Computed values

gas-phase silylation Ru(EtCp)(dmpd) + SiH4 → Ru(EtCp)(SiH3) + Hdmpd, Hdmpd: 2,4-dimethyl-1,3-pentadiene, dmpd: 2,4-dimethylpentadienyl by ωB97X-D3(BJ) -> interatomic distance R(Ru-Si) of the newly created bond in the first product 2.24 angstrom, Ru-Si Mayer BO (bond formed, product 1) 1.09, Hirshfeld partial charge on the Ru atom of the first product 0.20 e, newly formed H–C bond distance in product 2 1.10 angstrom, Mayer bond order of the new H-C bond in the second product 0.96
O2 on (111)-oriented iridium with a preadsorbed MeCp density of 1.9 × 10¹⁴ cm⁻², 1.61 nm² cell by RPBE//rev-vdW-DF2 (remark: the same calculation in rev-vdW-DF2 missed its lab check on clean surfaces) -> adsorption energy E_ads (negative = bound) -0.95 eV
La on Si's site in a stack of amorphous SiO2 between W(110) electrodes with 1.8 more O per nm², 3.0 Å from the electrode's outer plane at interface 1, at a site bonded to 4 O, 8.8×10¹³ per cm² by LAK (remark: one site in one model; the defect moves or rebonds away from this site; includes another atom's leaving its site; not checked against measurements) -> formation energy at the electrode's Fermi level (against double hcp La and Si) -3.07 eV
substitutional Sb on the B site next to V_N in suspended monolayer h-BN by HSE06 (remark: depends on the cell's size; a lower bound, as the guest's own compounds aren't counted; not checked against measurements) -> zero-charge defect formation energy, boron-rich growth conditions, solid Sb as reference phase 6.45 eV, zero-charge defect formation energy, nitrogen-rich growth conditions, solid Sb as reference phase 6.45 eV